First-principles data

vitreous ZnSnO3, reaction Sn-O + H2O → Sn-OH + H-O of one molecule with one Sn-O bond, at one 2.15 Å bond picked for a low transition state, with the attacked Sn bonded to 6 O, and the leaving O to 2 Sn and 1 Zn at angles of 102° and 103° to the bond, with the molecule beside it, before it reacts / r2SCAN+rVV10 (remark: a learned potential made the glass; other bonds change too) / net Bader charge of the tin atom under attack: 2.56 e / net Bader charge on the departing O: -1.28 e / Bader charge of the molecule-derived O: -1.35 e / Bader charge of the transferred hydrogen: 0.67 e